Calculated properties

freestanding (100)-oriented Hf₀.₅Zr₀.₅O₂ thin film 2 cation layers thick, cut from the ferroelectric orthorhombic Pca2_1 phase, polar c axis, alternating Hf/Zr planes, 2 × (O → 2 F) per 26 Å² surface cell on each side; one-shot HSE06 on r2SCAN+rVV10 orbitals and geometries (remark: not checked against measurements; the k-mesh can miss a band edge); χ (bulk CBM, P⁺ surface): 4.72 eV; χ (bulk CBM, P⁻ surface): 4.66 eV
freestanding (101)-oriented ZrO₂ thin film 4 cation layers thick, cut from the ferroelectric orthorhombic Pca2_1 phase, polar axis [001], adsorbed species: OH⁻ (positive face) and H⁺ (negative face), 1 each per 37 Å²; r2SCAN+rVV10 (remark: not checked against measurements; sensitive to the arrangement of H; the k-mesh can miss a band edge); χ (bulk CBM, P⁺ surface): 1.97 eV; χ (bulk CBM, P⁻ surface): 2.17 eV
a free-standing (010) film of 3 cation layers cut from monoclinic (P21/c) HfO2, bare; HSE06 on r2SCAN+rVV10 geometries (remark: not checked against measurements; it may have no barrier to the lower form; only metastable; the k-mesh can miss a band edge); bulk-referenced electron affinity (average of the two surfaces): 3.25 eV